DFT results

Task: estimate the PET-OMat-S (machine-learned potential) result for NiPtCo<sub>2</sub> (space group I4/mmm).
Answer: V/N 12.2 Å³/atom

Q: What does PBEsol give for BiSeO (space group I4/mmm) (remark: doubtful)?
A: The ε<sub>s</sub> is 54.1.

Q: What does PBEsol give for ordered Ge<sub>0.5</sub>Si<sub>0.5</sub>C (space group P-4m2) (pressure: 2 GPa)?
A: The V/N is 11.0 Å³/atom.

Q: What does PBEsol give for half-Heusler IrZrAs (space group F-43m) (remark: without LO-TO splitting)?
A: The highest-frequency Γ mode without LO–TO splitting is 219 cm⁻¹.